Simulation summary

antipolar orthorhombic (Pbca) ZrO2 with Ti on 9.38% of the cation sites, stress-free, one quasi-random Zr29Ti3O64 cell
functional: PBEsol
remark: not checked against measurements
shortest edge of the pseudocubic cell: 4.990 Å
middle edge of the pseudocubic cell: 5.048 Å
longest edge of the pseudocubic cell: 5.222 Å